Mg3RhCu2 (P-3m1) was studied in DFT-PBEsol, where its electronic DOS in a window of about ±0.4 eV centered on the Fermi energy equals 0.410 states/eV per atom.
The neutral tantalum vacancy in Sr3Ta2TiO9 (P-3m1) (30-atom cell) was studied in DFT-r2SCAN, where its electronic DOS in a window of about ±0.4 eV centered on the Fermi energy equals 0.404 states/eV per atom.
Within DFT-r2SCAN, the neutral gallium vacancy in In6Ga (C2/m) (28-atom cell) is found to have an electronic DOS in a window of about ±0.4 eV centered on the Fermi energy of 0.467 states/eV per atom.
Within r2SCAN+SOC, tungsten at the tantalum position in Ta4FeP (P4/mcc) (1 in 16) is found to have an electronic DOS in a window of about ±0.4 eV centered on the Fermi energy of 0.705 states/eV per atom.
ErCo2Si2 (I4/mmm) was studied in r2SCAN+SOC, where its electronic DOS in a window of about ±0.4 eV centered on the Fermi energy equals 1.122 states/eV per atom, its max. atomic spin moment ms equals 2.807 Bohr magnetons and its largest single-atom μ_orb (magnitude) equals 1.048 Bohr magnetons.
Tin at the antimony position in Y2Pd6Sb3 (P31m) (1 in 9) was studied in DFT-PBEsol, where its electronic DOS in a window of about ±0.4 eV centered on the Fermi energy equals 0.441 states/eV per atom.
Sc6HfZr (Pmm2) was studied in DFT (LDA), where its electronic DOS in a window of about ±0.4 eV centered on the Fermi energy equals 1.562 states/eV per atom.
Gallium at the germanium position in ScRu2Ge2 (I4/mmm) (10% Ga) was studied in DFT-HSE06, where its electronic DOS in a window of about ±0.4 eV centered on the Fermi energy equals 0.345 states/eV per atom.
Ca3Mg2AgTl6Al3 (F222) was studied in SOGGA11, where its electronic DOS in a window of about ±0.4 eV centered on the Fermi energy equals 0.273 states/eV per atom.
Within BEEF-vdW, indium at the tin position (site 2 of 2) in CuGaSn2O6 (R3) (1 in 8) is found to have an electronic DOS in a window of about ±0.4 eV centered on the Fermi energy of 0.600 states/eV per atom.
A neutral Li interstitial in In6As5Sb (P-1) (24-atom cell) was studied in DFT-r2SCAN, where its electronic DOS in a window of about ±0.4 eV centered on the Fermi energy equals 0.391 states/eV per atom.
Within DFT-HSE06, carbon at the nitrogen position (site 5 of 7) in In2Ga6N7Sb (Pm) (1 in 14) is found to have an electronic DOS in a window of about ±0.4 eV centered on the Fermi energy of 0.059 states/eV per atom.
Magnesium at the silver position (site 3 of 4) in Ag2Cu3In (P3m1) (1 in 16) was studied in DFT-HSE06, where its electronic DOS in a window of about ±0.4 eV centered on the Fermi energy equals 0.259 states/eV per atom.
Nb2SiC (P63/mmc) was studied in vdW-DF-C09, where its electronic DOS in a window of about ±0.4 eV centered on the Fermi energy equals 0.372 states/eV per atom.
Neutral hydrogen at an interstitial site in Sn4S5 (I4/m) (36-atom cell) was studied in WC, where its electronic DOS in a window of about ±0.4 eV centered on the Fermi energy equals 0.375 states/eV per atom.
VGa2Al8 (P-1) was studied in DFT-HSE06, where its electronic DOS in a window of about ±0.4 eV centered on the Fermi energy equals 0.317 states/eV per atom.
Within DFT-HSE06, a neutral H interstitial in HfPtGe (P31m) (27-atom cell) is found to have an electronic DOS in a window of about ±0.4 eV centered on the Fermi energy of 0.223 states/eV per atom.
4Ha-niobium(IV) selenide was studied in TM, where its electronic DOS in a window of about ±0.4 eV centered on the Fermi energy equals 0.737 states/eV per atom.
Within r2SCAN+D3(BJ), arsenic at the sulfur position (site 1 of 2) in Zr4S2Se5Te (P3m1) (1 in 6) is found to have an electronic DOS in a window of about ±0.4 eV centered on the Fermi energy of 0.192 states/eV per atom.
Within TM, CsSmS2 (P63/mmc) is found to have an electronic DOS in a window of about ±0.4 eV centered on the Fermi energy of 1.000 states/eV per atom, a spin polarisation of the electronic states near the Fermi level of 99.33 % and a max. atomic spin moment ms of 5.060 Bohr magnetons.
AuSn2 (C2/c) was studied in rev-vdW-DF2, where its electronic DOS in a window of about ±0.4 eV centered on the Fermi energy equals 0.440 states/eV per atom.
Within DFT-HSE06, a neutral P-on-Ge antisite in tetragonal GeP (I4mm) (32-atom cell) is found to have an electronic DOS in a window of about ±0.4 eV centered on the Fermi energy of 0.201 states/eV per atom.
Sc3Si5 (P31m) was studied in r2SCAN+D3(BJ) (remark: doubtful: the average over energy may be far from the value at the Fermi level itself, and can even change the other way), where its electronic DOS in a window of about ±0.4 eV centered on the Fermi energy equals 0.333 states/eV per atom.
Zinc at the gallium position in Mg3GaSn4 (Pmmm) (1 in 4) was studied in DFT-PBEsol (remark: doubtful), where its electronic DOS in a window of about ±0.4 eV centered on the Fermi energy equals 0.391 states/eV per atom.